At the strained cells' levels (r2SCAN, without spin-orbit coupling) level, orthorhombic ordered MoTe0.5Se1.5 [Pbcm] (temperature: 300, bands: hse06, carriers: electrons, doping: 19) shows an electrons' deformation potential of 1.6 eV.
According to strained cells' levels (r2SCAN, without spin-orbit coupling), ZnAl2GeN4 [Pmn21] (temperature: 300, bands: hse06, carriers: electrons, doping: 19) has an electrons' deformation potential of 6.2 eV.
At the strained cells' levels (r2SCAN, without spin-orbit coupling) level, chalcopyrite InAgSe2 [I-42d] (temperature: 900, bands: hse06, carriers: electrons, doping: 19) shows an electrons' deformation potential of 4.0 eV.
At the strained cells' levels (r2SCAN, without spin-orbit coupling) level, tetragonal Ga3CuAs2Se2 [P-4m2] shows an electrons' deformation potential of 6.9 eV.
According to strained cells' levels (r2SCAN, without spin-orbit coupling), h-GaTe has an electrons' deformation potential of 2.6 eV.
At the strained cells' levels (r2SCAN, without spin-orbit coupling) level, monoclinic In2AgAsTe2 [Cc] (temperature: 600, bands: hse06, carriers: electrons, doping: 19) shows an electrons' deformation potential of 5.1 eV.
According to strained cells' levels (r2SCAN, without spin-orbit coupling), Ruddlesden-Popper SnBa2O4 [I4/mmm] has an electrons' deformation potential of 5.7 eV.
According to strained cells' levels (r2SCAN, without spin-orbit coupling), orthorhombic CuKS [Pnma] has an electrons' deformation potential of 1.7 eV.
According to strained cells' levels (r2SCAN, without spin-orbit coupling), tetragonal Zn2CdMgO4 [I-42m] has an electrons' deformation potential of 2.3 eV.
At the strained cells' levels (r2SCAN, without spin-orbit coupling) level, triclinic ZnCu2GeTeS3 [P1] (temperature: 900, bands: hse06, carriers: electrons, doping: 19) shows an electrons' deformation potential of 5.2 eV.
At the strained cells' levels (r2SCAN, without spin-orbit coupling) level, monoclinic AlCd2CuSe2S2 [Cm] shows an electrons' deformation potential of 4.2 eV.
At the strained cells' levels (r2SCAN, without spin-orbit coupling) level, orthorhombic TaCuRb2Te4 [Fddd] shows an electrons' deformation potential of 0.5 eV.
According to strained cells' levels (r2SCAN, without spin-orbit coupling), hexagonal InTe [P6_3/mmc] (temperature: 300, bands: hse06, carriers: electrons, doping: 19) has an electrons' deformation potential of 2.3 eV.
At the strained cells' levels (r2SCAN, without spin-orbit coupling) level, cubic Sr2Si [Fm-3m] (temperature: 900, bands: hse06, carriers: electrons, doping: 19) shows an electrons' deformation potential of 3.4 eV.
According to strained cells' levels (r2SCAN, without spin-orbit coupling), tetragonal SnMgAg2S4 [P-42m] has an electrons' deformation potential of 3.2 eV.
According to strained cells' levels (r2SCAN, without spin-orbit coupling), monoclinic WZn2O4 [C2/c] has an electrons' deformation potential of 1.2 eV.
At the strained cells' levels (r2SCAN, without spin-orbit coupling) level, Mg2CdZn2Se5 [Imm2] shows an electrons' deformation potential of 4.3 eV.
At the strained cells' levels (r2SCAN, without spin-orbit coupling) level, rhombohedral Mg4RbP3 [R-3m] shows an electrons' deformation potential of 3.8 eV.
At the strained cells' levels (r2SCAN, without spin-orbit coupling) level, tetragonal AlCd2AgS4 [I-42m] shows an electrons' deformation potential of 4.4 eV.
At the strained cells' levels (r2SCAN, without spin-orbit coupling) level, Mg8ZnN6 [P63/mcm] shows an electrons' deformation potential of 2.7 eV.
At the strained cells' levels (r2SCAN, without spin-orbit coupling) level, rhombohedral Ca2AsI [R-3m] shows an electrons' deformation potential of 3.1 eV.
According to strained cells' levels (r2SCAN, without spin-orbit coupling), orthorhombic Be2MgTe3 [Cmc2_1] (temperature: 900, bands: hse06, carriers: electrons, doping: 19) has an electrons' deformation potential of 3.1 eV.
According to strained cells' levels (r2SCAN, without spin-orbit coupling), Y3GaO6 [Cmc21] has an electrons' deformation potential of 2.4 eV.
At the strained cells' levels (r2SCAN, without spin-orbit coupling) level, orthorhombic Bi2O2S [Pnnm] shows an electrons' deformation potential of 3.4 eV.